Calculated properties

Ca8Mg [I4/mmm] / r²SCAN / net magnetic moment μ 0.0 μ_B/atom